r²SCAN run on Sr3Au4Al7 (C2/m) finished: average Sr Bader charge = 1.34 e, average Au Bader charge = -2.50 e, average Al Bader charge = 0.85 e
r²SCAN run on L12 Au3Cu finished: average Cu Bader charge = 0.42 e, average Au Bader charge = -0.14 e